Computed values

Within DFT (LDA), a (100) film of WGeSi (about 8 Å thick) is found to have a density of states within about 0.2 eV of the Fermi level of 0.555 states/eV per atom.